Computed values

formula & symmetry & method & formation energy per atom [eV per atom] \\
\hline
Ni$_3$Pt$_2$Co$_2$ & C2/m, no. 12 & r²SCAN & -0.1 \\